Computed values

formula	symmetry	system	method	remark	result
Sc2PdAg intermetallic	Fm-3m	-	vdW-DF3-opt2	-	calculated Eg 0.0 eV
(100) ordered CuIn0.5Al0.5SSe surface	C2	11.0 Å film	LDA	-	electron affinity 4.0 eV
titanium tantalum oxide (TiTaO4)	P2/c	-	r²SCAN+rVV10	-	calculated Eg 0.0 eV
zinc cobalt fluoride (Zn3CoF8)	C2/m	-	LDA	-	magnetic moment per atom 0.2 μB per atom
titanium niobium sulfide (TiNb3S6)	P6322	P_{S} defect, 1 in 24	PET-OMat-S (machine-learned potential)	-	substitution energy E_sub 1.1 eV
C	P6/mmm	neutral H interstitial, 72-atom cell	r²SCAN+rVV10	-	net spin magnetic moment per cell 0.999 μ_B; largest local spin magnetic moment μ_spin 0.373 μ_B
Al4In2P5Sb	P3m1	neutral V_{Al} defect (site 1 of 4), 36-atom cell, from the pure elements	PBEsol	-	ΔEf 1.7 eV
lithium tin bromide (LiSnBr3)	-	neutral V_{Li} defect in a sheet, 20-atom cell	LDA	doubtful: the moment doesn't fit the electron count, so bands are partly filled on this k-mesh	net spin magnetic moment per cell 0.542 μ_B; largest local spin magnetic moment μ_spin 0.091 μ_B
AlB2-type MnB2	P6/mmm	In_{Mn} defect, 1 in 8	r2SCAN	-	electronic DOS in a window of about ±0.4 eV centered on the Fermi energy 0.243 states/eV per atom; electron spin polarization in an energy window around EF -20.88 %; net spin magnetic moment per cell 3.29 μ_B; largest local spin magnetic moment μ_spin 3.427 μ_B
Au3InBiSb	Amm2	-	HSE06	doubtful: it includes the strain energy of another functional's geometry	mixing energy relative to Au3InBi2 and Au3InSb2 in the Cmcm structure 1.827 meV per atom
silver copper fluoride (AgCuF6)	R-3	-	HSE06	-	calculated Eg 2.4 eV
Pb3CdSSe3	Imm2	-	rVV10	-	calculated Eg 0.8 eV
YNi2B2C	I4/mmm	(100) surface, 7.0 Å film	r2SCAN	-	electronic DOS in a window of about ±0.2 eV centered on the Fermi energy 0.447 states/eV per atom
yttrium carbide (Y3C)	Immm	-	r²SCAN+SOC	-	electronic DOS in a window of about ±0.2 eV centered on the Fermi energy 1.142 states/eV per atom; average electron speed at the Fermi level 2.135 10⁵ m/s
ordered Si1.5Ge0.5C	P-4m2	-	vdW-DF2	-	electronic DOS in a window of about ±0.4 eV centered on the Fermi energy 0.150 states/eV per atom
copper iridium sulfide (CuIrS2)	R-3m	(11-20) facet, 14.3 Å film	HSE06	doubtful: it includes the strain energy of another functional's geometry	surface energy σ 1.1 J/m^2
ordered Mg0.5Cd0.5Se0.5Te0.5	Cc	-	r2SCAN	-	average electron effective mass 0.16 mₑ
Y2IrIn	P4/mmm	neutral Y-on-Ir antisite, 32-atom cell, from the pure elements	r²SCAN+SOC	doubtful: it includes the strain energy of another functional's geometry	ΔEf 2.6 eV
ordered K0.5Na0.5PbBr3	R3	neutral V_{Pb} defect (site 2 of 2), 30-atom cell, from the pure elements	PBEsol	-	ΔEf 3.7 eV
Hf5C4N	I4/m	-	HSE06	-	electronic DOS in a window of about ±0.2 eV centered on the Fermi energy 0.117 states/eV per atom
AuHf	P4/nmm	neutral O interstitial, 32-atom cell, from the pure elements	MACE-MPA-0 (machine-learned potential)	-	ΔEf -4.4 eV
SrMg4 intermetallic	I4/m	(110) facet, 15.2 Å film	r²SCAN+SOC	-	work function 3.8 eV
strontium calcium iodide (Sr2CaI6)	C2/m	free-standing 2D crystal, 2 layers	HISS	-	ionization energy 7.8 eV
V6PtGa	Pm-3	Zn substituting for Ga, 1 in 4	PBEsol	-	substitution energy E_sub 0.8 eV
Ta15W	Pm-3m	Zr substituting for Ta (site 1 of 4), 1 in 30	PBEsol	-	substitution energy E_sub 0.4 eV
D03 AlFe3	-	Ga_{Al} defect, 1 in 8	PBEsol	-	electronic DOS in a window of about ±0.4 eV centered on the Fermi energy 1.020 states/eV per atom; electron spin polarization in an energy window around EF -20.27 %; net spin magnetic moment per cell 46.3 μ_B; largest local spin magnetic moment μ_spin 2.368 μ_B
CrRh2 intermetallic	Cmcm	(010) facet, 13.7 Å film	PBEsol+DMFT	-	largest local d moment surviving at long times in the paramagnet 1.902 μ_B; largest instantaneous d-electron local moment 2.815 μ_B; effective mass enhancement 1.985
PtNi2Ga	I-4m2	-	HISS	-	electronic DOS in a window of about ±0.2 eV centered on the Fermi energy 0.585 states/eV per atom; average electron speed at the Fermi level 4.879 10⁵ m/s
zirconium titanium chromium nitride (Zr2Ti4CrN7)	I4/mmm	vanadium-on-titanium substitution (site 2 of 2), 25% V	PBEsol	not the ground state	electron spin polarization in an energy window around EF 4.48 %
YSeF	P4/nmm	neutral Se vacancy, 24-atom cell, from the pure elements	HSE06	doubtful: it includes the strain energy of another functional's geometry	ΔEf 4.4 eV
(010) Ga6PAs5 surface	Cm	17.9 Å film	r2SCAN	-	ionization energy 5.2 eV
Pd5Ag4 intermetallic	I4/mmm	(100) facet, 16.8 Å film	HSE06	-	electronic DOS in a window of about ±0.2 eV centered on the Fermi energy 0.376 states/eV per atom